First-principles data

Crystal, Space group, System, Theory, Ionization potential [eV]
trigonal cesium hexachlorostannate, #164, "(10-10) surface, 18.7 Å thick film", HISS, 7.82
orthorhombic copper germanium selenide, #36, "(100) surface, 11.7 Å thick film", DFT-HSE06, 5.38